First-principles data

With r2SCAN+rVV10, we obtain for Tl3Mg2PaTe6 (C2/m, #12) a number of 6s electrons per thallium atom in filled states of 1.9, a Tl 6s-band center vs. VBM (occupied states) of -4.91 eV, a number of 6p electrons per thallium atom in filled states of 1.1, a number of 6d electrons per protactinium atom in filled states of 2.8, a number of 5f electrons per protactinium atom in filled states of 1.7 and a Pa 5f-band center vs. VBM (occupied states) of -1.18 eV. Calculations on IrPd (Pmmn) with DFT-r2SCAN yield a bulk modulus K of 267 GPa. Calculations on Ca4PtAu2 (R-3m, #166) with DFT-r2SCAN yield a lightness in the CIE L*a*b* color space of 79, a redness (a*) of 14, a CIELAB b* (+ yellow, − blue) of 18 and a chroma C* of 23. With r2SCAN+U, we obtain for NaTlWF6 (P-31c, #163) a number of 2p electrons per fluorine atom in filled states of 5.6 and a F 2p-band center vs. VBM (occupied states) of -5.09 eV.